Calculated properties

Cd₄Se₃Te (space group No. 7), P incorporated on the Se sublattice (site 1 of 3), 1 of 12 replaced
functional: r²SCAN
theoretical widest gap near the Fermi level: 0.997 eV
theoretical gap between filled and empty levels: 0.000 eV

Mg₂TeO₅ (space group No. 15), neutral missing Te atom, relative to the pure elements, supercell of 48 atoms
functional: r²SCAN
defect formation energy: 13.00 eV

RhIrLa₂B₂N₂ (001) (space group No. 115), 7.5-Å-thick slab
functional: r2SCAN+SOC
remark: doubtful: it includes the strain energy of another functional's geometry
surface energy: 1.03 J/m²

SrMg2H6 (space group P-31m)
functional: LAK
remark: doubtful
hole mass (harmonic mean over directions): 0.997 m_e

6R-TaSe₂, P incorporated on the Se sublattice (site 4 of 4), P doping level: 6.25%
functional: r2SCAN+D3(BJ)
lattice constant a: 3.466 Å
lattice constant c: 37.53 Å
mean distance from the doped site to its 3 nearest neighbours: 2.439 Å
change in volume per atom: -0.898 %

AlGaIn₂N₄ (space group No. 111), Pb incorporated on the Ga sublattice, 1 of 4 replaced
functional: DFT-LDA
remark: doubtful: it includes the strain energy of another functional's geometry
substitution energy: 3.14 eV

Ga₆ZnCa₂ (space group No. 12)
functional: SG4
density of states within about 0.4 eV of the Fermi level: 0.336 states/eV per atom

MgZn2-type Na₂K
functional: HSE
theoretical band gap: 0.00 eV

NaNiO6I (space group P312), (11-20) surface, 9.9 Å film
functional: HISS
theoretical band gap: 3.48 eV

CrCuSrS₃ (space group No. 11), neutral missing Sr atom, relative to the pure elements, supercell of 24 atoms
functional: HSE
remark: doubtful: it includes the strain energy of another functional's geometry
defect formation energy: 5.56 eV

Cu₂MgSiSe₃Te (010) (space group No. 8), 8.2-Å-thick slab
functional: optPBE-vdW
ionization potential: 5.66 eV

CdAg₂GeTe₂S₂ (space group No. 5)
functional: PET-OMat-S (machine-learned potential)
highest zone-centre vibration of the computed cell: 310.6 cm⁻¹

Sr₂NH (space group No. 166)
functional: r²SCAN
theoretical smallest direct gap: 2.122 eV

Sc₃SiSe₂ (space group No. 15), neutral missing Sc atom (site 2 of 2), 36 atoms per supercell
functional: HSEsol
density of states within about 0.4 eV of the Fermi level: 0.192 states/eV per atom

RhSc₆As₂ (space group No. 189)
functional: r²SCAN
energy of formation: -0.97 eV per atom

Cr₃W (space group No. 225), neutral O in an interstitial position, 32 atoms per supercell
functional: LAK
remark: doubtful
density of states within about 0.4 eV of the Fermi level: 0.656 states/eV per atom